- ordered K0.5Na0.5NO2 (space group P-1): PBEsol cell volume per atom 15.6 Å3/atom
- Bi2Ca3Ge3O12 (space group Ia-3d), temperature: 300: Boltzmann equation in r2SCAN average lattice thermal conductivity at 300 K (r2SCAN) 1.61 W/m-K, κ_lat along the lowest-conductivity axis (T = 300 K, BTE, r²SCAN) 1.61 W/m-K, max/min LTC anisotropy at 300 K (DFT-r2SCAN + BTE) 1.00, average relative linewidth ⟨Γ/ω⟩ at 300 K from the r2SCAN phonon Boltzmann equation 4.6 %, coherence fraction κ_C/(κ_P + κ_C) at 300 K from r2SCAN BTE calculations 52 %